Calculated properties

- perovskite BaZrO3 with 2 Ca for Ba in 8 formula units, one quasi-random cell, stress-free, space group Pmm2, pseudocubic axes a ≤ b ≤ c, single domain at 0 K and fixed strain: r2SCAN+rVV10 with PBEsol's Born charges and ε∞ (remark: not checked against measurements; the perovskite cell's tilts and polarity may come from its cation order; the cell is polar, so this may be a frozen ferroelectric's response) differential permittivity along a averaged over fields from −1 to +1 MV/cm 53.2, P_ind along a at 1 MV/cm 4.62 μC/cm2, energy-storage density W at E = 1 MV/cm (E ∥ a) 2.33 J/cm³